{"compound": "Au2As2SeS", "space_group": "Pc", "method": "r2SCAN+D3(BJ)", "remark": "doubtful: the cell and its end members may not have kept one structure", "mixing enthalpy with respect to Pca21 AuAsS and Pca21 AuAsSe [meV per atom]": 0.678}